Computed values

We ran r²SCAN+rVV10 on initially bare Si0.5Ge0.5(100), with buckled dimers (p(2×2)), after adsorbing 1.6 Br per nm² (1.23 nm² cell) (remark: one random arrangement of the alloy; this method missed its lab check on level shifts) and found that its highest occupied level of the slab's upper half (relative to vacuum) is -5.54 eV and its lowest unoccupied level of the slab's upper half (relative to vacuum) is -4.90 eV.
When AlN(10-10), with one NH2 on each top Al and one H on each top N, after adsorbing 1.1 HF per nm² (periodic surface cell, 0.93 nm² in area) is calculated with r²SCAN+rVV10, the highest occupied level of the slab's upper half (relative to vacuum) is -5.13 eV and the lowest unoccupied level of the slab's upper half (relative to vacuum) is -0.94 eV.
When initially bare amorphous HfO2, after adsorbing 5.0 HF per nm² (1.20 nm² cell) is calculated with HSE06//r²SCAN+rVV10 (remark: a rebuilt layer, which a real surface needn't reach; one patch of a glass that a learned potential made), the highest occupied level of the slab's upper half (relative to vacuum) is -7.58 eV and the lowest unoccupied level of the slab's upper half (relative to vacuum) is -2.18 eV.
We ran r²SCAN+rVV10 on a rearranged form of α-cristobalite SiO2(101) with NH2, after replacing 4.9 NH2 per nm² by Cl (1.63 nm² cell) (remark: the surface is metastable, as it has a lower form) and found that its highest occupied level of the slab's upper half (relative to vacuum) is -8.56 eV and its lowest unoccupied level of the slab's upper half (relative to vacuum) is -1.80 eV.
We ran r²SCAN+rVV10 on an otherwise bare amorphous Al2O3 slab carrying 2.7 adsorbed HF per nm² (periodic surface cell, 1.11 nm² in area) (remark: a rebuilt layer, which a real surface needn't reach; one patch of a glass that a learned potential made) and found that its highest occupied level of the slab's upper half (relative to vacuum) is -7.79 eV and its lowest unoccupied level of the slab's upper half (relative to vacuum) is -3.37 eV.